Calculated properties

HSE06 run on Al3Rh4Ti (P4/mmm, no. 123), neutral rhodium vacancy, calculated in a cell of 32 atoms finished: N(E) within ~0.4 eV of EF = 0.257 states/eV per atom
PBEsol run on Ge6Hf2Ta (C222, no. 21) finished: N(E) within ~0.4 eV of EF = 0.294 states/eV per atom
HSE06 run on V2W7 (P-3m1) finished: N(E) within ~0.4 eV of EF = 0.344 states/eV per atom
rVV10 run on HfSeTe (C2/m, no. 12), neutral tellurium vacancy, calculated in a cell of 36 atoms finished: N(E) within ~0.4 eV of EF = 0.338 states/eV per atom
r²SCAN run on As3Mo4P (Pm, no. 6), neutral arsenic self-interstitial, calculated in a cell of 32 atoms finished: N(E) within ~0.4 eV of EF = 0.579 states/eV per atom
HSE06 run on Ag3Al4 (R3, no. 146), neutral aluminum antisite on the silver site, calculated in a cell of 28 atoms finished: N(E) within ~0.4 eV of EF = 0.292 states/eV per atom
PBEsol run on Ca6PdSb2 (P-62m, no. 189), tin substitutional on antimony, 16.7% Sn doping finished: N(E) within ~0.4 eV of EF = 0.629 states/eV per atom
HSE06 run on GaRh7 (Fm-3m, no. 225), silicon substitutional on gallium, sublattice concentration 1/4 finished: N(E) within ~0.4 eV of EF = 0.651 states/eV per atom
HSE06 run on Sn4Ti6Zr (R-3m, no. 166) finished: N(E) within ~0.4 eV of EF = 0.721 states/eV per atom
r²SCAN run on AuCu3Zn4 (P4/mmm, no. 123) finished: N(E) within ~0.4 eV of EF = 0.243 states/eV per atom
mBEEF run on CdI2-type Te2Ti, niobium substitutional on titanium, sublattice concentration 1/9 finished: N(E) within ~0.4 eV of EF = 0.478 states/eV per atom
vdW-DF run on SnPtS2Te2 (P3m1), Br substituting for S (site 1 of 2), 1 in 8 finished: N(E) within ~0.4 eV of EF = 0.382 states/eV per atom
PBEsol+U run on Ga5O8Zn (I-4m2, no. 119) finished: N(E) within ~0.4 eV of EF = 0.081 states/eV per atom
HISS run on AlNb5Sn2 (C2/c, no. 15), tantalum substitutional on niobium (15-fold site), sublattice concentration 1/20 (remark: doubtful: the cells may differ in a second way, such as a distortion that only some of them made, so their differences needn't come from the stated change) finished: N(E) within ~0.4 eV of EF = 0.399 states/eV per atom
optB86b-vdW run on CaPtSb (Pnma, no. 62), arsenic substitutional on antimony, 25% As doping finished: N(E) within ~0.4 eV of EF = 0.410 states/eV per atom
HISS run on Ge6NiY2 (Pm, no. 6), lanthanum substitutional on yttrium (10-fold site), sublattice concentration 1/8 finished: N(E) within ~0.4 eV of EF = 0.200 states/eV per atom
PBEsol run on Rh2Y3 (R-3, no. 148) finished: N(E) within ~0.4 eV of EF = 0.709 states/eV per atom
PBEsol run on Y8CP3Se3 (R-3m), Lu substituting for Y (6-fold site), 1 in 16 finished: N(E) within ~0.4 eV of EF = 0.485 states/eV per atom
HSE06 run on CHf8N7 (P2/m, no. 10) finished: N(E) within ~0.4 eV of EF = 0.176 states/eV per atom
r²SCAN run on FeNi12Pt3 (I4/mmm, no. 139), neutral nickel vacancy (next to 2 Fe, 8 Ni and 2 Pt), calculated in a cell of 32 atoms finished: N(E) within ~0.4 eV of EF = 0.922 states/eV per atom, spin polarization near EF = -65.75 %, total magnetic moment per cell = 26.81 Bohr magnetons, largest on-site spin moment = 3.282 Bohr magnetons
GFN1-xTB (tight binding) run on C4Ge7Si (P3m1, no. 156), neutral germanium vacancy (site 2 of 7), calculated in a cell of 36 atoms finished: N(E) within ~0.4 eV of EF = 0.117 states/eV per atom
PBEsol run on Co7Rh3 (P-6m2, no. 187) finished: N(E) within ~0.4 eV of EF = 1.173 states/eV per atom, spin polarization near EF = -15.53 %, largest on-site spin moment = 1.798 Bohr magnetons
SOGGA run on Pt3RhSb8 (R-3, no. 148) (remark: doubtful) finished: N(E) within ~0.4 eV of EF = 0.383 states/eV per atom
PBEsol run on Pd6Sb4Sr (P-6m2, no. 187), potassium substitutional on strontium, sublattice concentration 1/6 finished: N(E) within ~0.4 eV of EF = 0.451 states/eV per atom